Calculated properties

At the ωB97X-D3(BJ) level, an intermediate of the gas-phase ligand exchange InH(CH3)2 + BH3 → InH2(CH3) + BH2CH3 (singlet, with both the old and the new bonds) shows a B-C distance (bond that the reaction forms) of 1.67 Å and a B-C Mayer bond order (bond that the reaction forms) of 0.94.